Calculated properties

When a Cl atom (in HCl; bonded to H, and to Zr of the surface; accepting an H bond from O, donating an H bond to O) of reacted SOCl2 (split into OS (on O and Zr), HCl (with H from the slab, on Zr) and Cl (on Zr)) on (-111)-oriented monoclinic ZrO2 after surface hydroxylation (4.5 × 10¹⁴ OH/cm² in bridging sites) (adsorbed at a surface density of 0.75 × 10¹⁴ per cm²) is calculated with r²SCAN+rVV10 (remark: other products may be lower), the d(Cl–H) is 1.35 Å, the bond length between adsorbate Cl and surface Zr is 2.95 Å, the d(H···A) of the H-bond accepted from O is 2.55 Å, the H-bond distance between its own H and the accepting O atom is 1.54 Å and the height above the topmost non-hydrogen atom of the adsorbate-free surface is 1.2 Å. We ran HSE on Si on C's site next to Si on C's site in 4H-SiC in P63mc (4H polytype, charge +1, spin 1/2, on the hexagonal site of C and the hexagonal site of C, about Cs symmetry, nucleus: Si with 4 C at 1.85 to 1.90 Å, 3.72 Å from the atom with the most spin, mean of 2 alike) (remark: the isotropic part lacks core polarization) and found that its isotropic hyperfine interaction with the ²⁹Si nucleus is -5.05 MHz and its b(²⁹Si) (A∥ = a + 2b) is -1.01 MHz. We ran LAK on r²SCAN geometries on an O atom (bonded to 2 Ga and 1 Zn; 3.88 Å from the defect) at interstitial H (charge -1; as H on metal; nearest metals Ga at 1.7 Å, Ga at 1.8 Å, Ga at 2.8 Å, Ga at 3.0 Å and Ga at 3.6 Å) in amorphous Ga-Zn oxide (Ga:Zn = 5:1) (remark: such values missed their lab check; a learned potential made the glass; usually not the lowest form at this charge; includes a lasting rearrangement of the glass) and found that its ¹⁷O NMR quadrupolar coupling parameter C_Q is 5.04 MHz. When Li in an interstitial position in ordered AlSb0.5As0.5 in P-4m2, #115 (ordered alloy, chemical potentials referenced to the elemental phases) is calculated with rev-vdW-DF2 with HSE06 band edges (remark: a lower state may be missing; not checked against measurements), the defect formation energy at mid-gap is -0.56 eV and the stable charge state q at midgap EF is 1 e. We ran r²SCAN on a Ga atom (with a share of the trapped electrons; neighbours O at 1.86, 1.87 and 1.99 Å; nearest metal In at 2.64 Å; 4.09 Å from the defect) at interstitial H (charge -1; as a hydroxyl; nearest metals In at 2.5 Å, Ga at 2.6 Å, In at 2.6 Å, In at 2.7 Å and In at 3.3 Å) in amorphous oxide of In and Ga in the atomic ratio 2:1 (remark: a learned potential made the glass; metals trap two of the electrons, and in HSE06 such forms are almost never as stable as charge +1) and found that its Δns in the atomic sphere relative to the same atom without the defect is 0.12. When an ordered monolayer of the phosphonic acid C11H25O4P (R-PO(OH)2 → RPO3H* + H*, R = 11-hydroxyundecyl, H* on a surface anion) on bare rutile SnO2(110) is calculated with BEEF-vdW on rev-vdW-DF2 geometries (remark: not checked against measurements; sensitive to the slab's thickness; a small difference, which magnifies errors; at one density or more, a proton has passed between the heads, so the equation gives their average form; at one density or more, protons moved, so the layer isn't quite the equation's product), the incremental reaction energy per added molecule (2.33 → 3.11 nm⁻², negative if exothermic) is -2.3 eV. When the band of the antisymmetric La-O stretch of OH bonded to three La (mixed with the bend of OH bonded to three La; 4 modes per cell) on hydroxylated hexagonal La2O3(0001), with 10.0 OH per nm² (1.2 nm² cell) is calculated with r²SCAN+rVV10 (remark: such values missed their lab check in r2SCAN+rVV10; one of several forms of this termination; less sure, as it couples to atoms that were held), the ω_harm (intensity-weighted mean) is 385 cm⁻¹ and the vibrational wavenumber in the harmonic approximation with hydrogen exchanged for deuterium is 333 cm⁻¹. When P migration toward the Ni/Si-terminated (111) face of NiSi from just beneath it (b < a < c convention, P at 1.3 atoms/nm², hopping from its ground-state site 2.15 to 4.3 Å deep to that within 2.15 Å) is calculated with RPBE on rescaled rev-vdW-DF2 geometries (remark: not checked against measurements; metastable, as a structure with a displaced host atom lies over 1 eV lower; the saddle leads to a state with a displaced host atom; not the effective barrier, as the route passes a lower minimum that would trap the atom), the transition-state energy relative to the initial state, excluding zero-point energy is 0.00 eV. When the reaction Ti(NH2)Cp2* → TiCp2(NH)* + H* on N/Ti-terminated TiN(100) is calculated with optB88-vdW//rev-vdW-DF2 (remark: the same calculation in rev-vdW-DF2 missed its lab check), the ETS − EIS, with the adsorbed reactant as initial state is 1.03 eV. When Si3H8* scission to SiH3SiH2SiH2* + H* over Ni-terminated δ-phase Ni2Si (100) (lattice axes b < a < c) carrying 5.7 preadsorbed CO per nm² (surface cell area 1.05 nm²) is calculated with optB88-vdW//rev-vdW-DF2 (remark: the same calculation in rev-vdW-DF2 missed its lab check on clean surfaces' barriers; the layer rearranges into a higher form than its reference, and a lower one may exist; it may split as it lands), the ETS − EIS, with the adsorbed reactant as initial state is 0.06 eV. When a hydroxyl's O at interstitial H (charge -1; with two electrons trapped on metals) in amorphous Ga-Zn oxide (Ga:Zn = 1:1) is calculated with r²SCAN ΔSCF (remark: a learned potential made the glass; without the cell's charged background, about 0.2 eV higher per unit of positive charge; some sites may ionize in a larger cell; most sites include a lasting rearrangement of the glass), the mean O 1s binding energy of the 6 sites bound to 3 Zn minus that of all O atoms in the defect-free film is 0.63 eV. We ran r²SCAN+rVV10 on molybdenum disulphide in P63/mmc, #194 (2H, uniaxial tensile stress along [0001]) and found that its ε_trans along [2-1-10] at ε_axial = +11.3% is -0.1 %, its ε_trans along [2-1-10] at ε_axial = +11.9% is -0.1 %, its ε_trans along [2-1-10] at ε_axial = +12.5% is -0.1 %, its ε_trans along [2-1-10] at ε_axial = +13.1% is -0.1 %, its ε_trans along [2-1-10] at ε_axial = +13.8% is -0.1 % and its ε_trans along [2-1-10] at ε_axial = +15% is -0.1 %. We ran HSE on the F-F pair (F_O–F_O) in theta-aluminum oxide (charge -1, spin 1/2, on the O site with 3 Al at a mean 1.83 Å and the O site with 3 Al at a mean 1.79 Å, about C1 symmetry, nucleus: Al with 3 O at 1.79 to 1.85 Å and 1 Al at 2.46 Å, 2.46 Å from the atom with the most spin) (remark: the isotropic part lacks core polarization) and found that its smallest-magnitude principal component of A(²⁷Al) is 241 MHz, its ²⁷Al principal hyperfine constant Aii (middle in magnitude) is 250 MHz and its largest-magnitude principal value of the ²⁷Al hyperfine tensor is 306 MHz. We ran r²SCAN+rVV10 on rescaled r²SCAN geometries on the V_Ti–He complex in pentatitanium trisilicide in P63/mcm, #193 (lowest inequivalent Ti site, He next to 8 Ti and 6 Si, vacancy formation included, He chemical potential from He gas, removed Ti from the pure element) (remark: not checked against measurements) and found that its solution energy E_sol excluding zero-point energy is 4.33 eV and its ZPE-corrected solution energy (ZPE from r2SCAN) is 4.42 eV. We ran harmonic transition-state theory on RPBE//rev-vdW-DF2 on CH3CHI(a) → CH2CHI(a) + H(a) on the Pt(111) facet and found that its log10(k1/s⁻¹), forward step, T = 200 °C is 2.5, its log10(k1/s⁻¹), forward step, T = 300 °C is 4.3, its log10(k1/s⁻¹), forward step, T = 400 °C is 5.5 and its log10 kb (s⁻¹ per site, unit coverages) at 300 °C is 5.3. We ran r²SCAN on a Zn atom (with a share of the trapped electrons; neighbours O at 1.90, 1.96 and 2.08 Å; nearest metal Zn at 2.62 Å; 3.04 Å from the defect) at interstitial H (charge -1; as a hydroxyl; nearest metals Ga at 2.3 Å, In at 2.8 Å, In at 2.8 Å, In at 2.9 Å and Ga at 2.9 Å) in a-InGaZnO (In:Ga:Zn = 2:3:1) (remark: such values missed their lab check; a learned potential made the glass; metals trap two of the electrons, and in HSE06 such forms are almost never as stable as charge +1; includes a lasting rearrangement of the glass) and found that its zinc-67 quadrupolar coupling C_Q is -16.5 MHz and its asymmetry ηQ of the quadrupole coupling tensor is 0.72. When an intermediate of the gas-phase ligand exchange Rh(MeCp)(chd) + AlCl3 → Rh(chd)Cl + Al(MeCp)Cl2 (singlet, with both the old and the new bonds; chd: 1,3-cyclohexadiene) is calculated with ωB97X-D3(BJ), the r(Rh–C) of the scissile bond is 2.38 Å, the Rh-C Mayer bond order (bond broken by the reaction) is 0.67, the r(Al–Cl) of the scissile bond is 2.18 Å, the Al-Cl Mayer bond order (bond broken by the reaction) is 0.82, the Rh–Cl separation for the bond created by the reaction is 2.52 Å and the Mayer bond order for the rhodium–chlorine bond established in the course of the reaction is 0.40. We ran r²SCAN+rVV10//rev-vdW-DF2 on TiBr4(g) + 2 SiH3Cl(g) → TiSi2(s) + 4 HBr(g) + 2 HCl(g) (remark: this method missed its lab check, putting depositions too far uphill) and found that its reaction energy from total electronic energies is 4.71 eV, its ΔrG at 200 °C, pi = 1 bar for every gas is 2.90 eV, its ΔrG at 300 °C, pi = 1 bar for every gas is 2.55 eV and its ΔrG at 400 °C, pi = 1 bar for every gas is 2.21 eV. We ran rev-vdW-DF2 on H-adatom-decorated Zr_Mo in isolated 1L 2H-MoTe2 (remark: the same atoms are lower as another defect; not checked against measurements) and found that its formation energy when neutral (from hcp Zr, H2 gas and bcc Mo) is -0.46 eV. We ran GGA-PBEsol on rock-salt-structured SrO with Sr-site Ba substitution (1 in 16 f.u.) (stress-free, space group Im-3m, pseudocubic axes a ≤ b ≤ c) (remark: the same calculation in r2SCAN+rVV10 missed its lab check) and found that its polar soft-mode frequency ωSM along a is 181 cm⁻¹, its b-axis soft-mode frequency is 181 cm⁻¹, its soft-mode wavenumber along c is 181 cm⁻¹, its soft-mode fraction of the ionic dielectric constant along a is 0.41, its Δε_soft/ε_ion along b is 0.41 and its relative weight of the soft mode in the phonon part of the permittivity (E ∥ c) is 0.41. We ran r²SCAN on cadmium sulphide in F-43m, #216 (stretched along [100], otherwise unconstrained) and found that its strain energy at 1% tensile strain is 0.2 meV atom⁻¹, its strain energy at 2.5% tensile strain is 1.4 meV atom⁻¹, its strain energy at 5% tensile strain is 5.8 meV atom⁻¹, its strain energy at 7.5% tensile strain is 13.6 meV atom⁻¹, its strain energy at 10% tensile strain is 25.2 meV atom⁻¹ and its strain energy at 12.5% tensile strain is 40.9 meV atom⁻¹. We ran finite-field PBEsol on those unreacted Si-H bonds that were held in place (7 per cell) around the step Br* + H* → HBr(g) (at two bonded surface atoms (Ge-Br and Ge-H)) on otherwise hydrogen-terminated Si(110) surface (cell area 1.3 nm²) (remark: not checked against measurements; each bond is taken as a local mode) and found that its total IR intensity of their stretching modes before the reaction step (electric field normal to the surface) is 40 km/mol. We ran HSE on C on O's site next to Sc on Hf's site in HfO2 in Pca21 (in its lowest form at each charge) (remark: not checked against measurements) and found that its lowest of the three principal elastic dipole components, charge +3, Fermi level pinned to the VBM (positive = lattice dilation) is 4.4 eV, its P2 (principal elastic dipole components ordered P1 ≤ P2 ≤ P3, positive = expansive), q = +3, EF = E_VBM is 13.0 eV and its largest principal value of the elastic dipole tensor in charge state +3 with the Fermi level at the VBM (positive for lattice expansion) is 18.2 eV. When the band of the symmetric C-H stretch of CH3 bonded to C (one mode per cell) at the reacting site before the step O-Ru(EtCp)* + N2H4 → O-Ru(NHNH2)* + EtCpH (earlier: Ru(EtCp)(dmpd) binds at O-H and loses dmpd as Hdmpd; dmpd = 2,4-dimethylpentadienyl) on α-cristobalite SiO2(101) surface with 4.9 single silanol groups per nm² (cell area 1.6 nm²) is calculated with GGA-PBEsol (remark: such values missed their lab check in r2SCAN+rVV10; another conformer than in r2SCAN+rVV10), the ν̃_harm is 2952 cm⁻¹. When the (0001) surface of wurtzite (P63mc) GaN (with water at a chemical potential of -1.0 eV from a free molecule's energy at 0 K, lowest termination found, mean of both sides, with OH⁻ added on the polarization's positive face and H⁺ added on its negative one) is calculated with r²SCAN+rVV10 (remark: this method missed its lab check), the surface formation energy is 1.01 J/m^2. We ran binary-encounter-Bethe (BEB) theory on G0W0 levels//ωB97X-D3(BJ) on gaseous HfCp2Me2 (name: bis(cyclopentadienyl)dimethylhafnium) (remark: not checked against measurements) and found that its σ_max (total electron-impact ionization) is 36.4 Å² and its peak position of the electron-impact ionization cross section is 69 eV. When Si–Ge bond cleavage in SiH3-GeH3 (a cluster model of SiGe) by HF together with H3O⁺ in aqueous solution (3 extra explicit H2O, [preassociated etchant] = 1 M, direct route, no adduct) is calculated with LC-ωPBE-D3(BJ)/SMD//B3LYP-D4 (remark: this method missed its lab check; ωB97M-V's barriers for Ge and SiGe are far above those from measured etch rates), the Gibbs free energy of activation ΔG‡ at 25 °C for the greatest climb from the reactants or any previously reached minimum is 133.8 kJ/mol and the lg(k/s⁻¹) per bond from Eyring theory at 25 °C and c(preassociated etchant) = 1 mol/L is -10.6. We ran detailed balance with unit sticking on r²SCAN+rVV10//rev-vdW-DF2 on Ru(C6H6)(chd) adsorbed on Al/Ru-terminated RuAl(110) (chd: 1,3-cyclohexadiene) (remark: the same calculation in rev-vdW-DF2 missed its lab check on binding energies; the slab's lower magnetic state isn't used) and found that its log10(k_des/s⁻¹) at 200 °C is 4.3, its log10(k_des/s⁻¹) at 300 °C is 6.5 and its log10(k_des/s⁻¹) at 400 °C is 8.1. We ran G0W0@ωB97X-D3(BJ)//ωB97X-D3(BJ) on gaseous ZrH(vinyl)3 (name: hydridotrivinylzirconium) (remark: not checked against measurements) and found that its binding energy of occupied level 7, counted from the highest, with levels of like energy grouped is 14.3 eV, its binding energy of occupied level 8, counted from the highest, with levels of like energy grouped is 15.9 eV, its binding energy of occupied level 9, counted from the highest, with levels of like energy grouped is 18.8 eV, its binding energy of occupied level 10, counted from the highest, with levels of like energy grouped is 24.1 eV and its binding energy of occupied level 11, counted from the highest, with levels of like energy grouped is 36.2 eV. When the gas-phase proton-transfer reaction MoOF4 + H2O2 → MoO(OOH)F3 + HF is calculated with r²SCAN-D4//ωB97X-D3(BJ) (remark: the same calculation in ωB97M-V missed its lab check on activation energies), the activation enthalpy at 298 K relative to the separated reactants on the singlet surface is 17.8 kJ/mol. When the vapor-phase conversion of TiF4 and GeH3 into TiF3 and GeH3F by an abstraction mechanism is calculated with ωB97X-D3(BJ), the net atomic charge of Ti in the first product by Hirshfeld partitioning is 0.78 e, the r_Ge–F (new bond in product 2) is 1.75 Å, the Ge–F Mayer bond order in the second product (new bond) is 0.92 and the Hirshfeld charge on Ge in the second product is 0.41 e. We ran r²SCAN on a single interstitial La atom in a-TiSi (relaxed from the largest voids, site-averaged) (remark: not checked against measurements; a learned potential made the glass) and found that its dissolution energy relative to bulk La is 0.97 eV.